{"formula": "bare Cu(111)", "case": "ordered monolayer of the phosphonic acid C4H11O3P (R-PO(OH)2 → RPO3H* + ½ H2, R = butyl), 3.64 molecules per nm², 1 per cell", "xc": "BEEF-vdW on rev-vdW-DF2 geometries", "remark": "this kind of calculation missed its lab check; such changes were mostly too negative", "work-function modification Δϕ due to the coating [eV]": -0.88}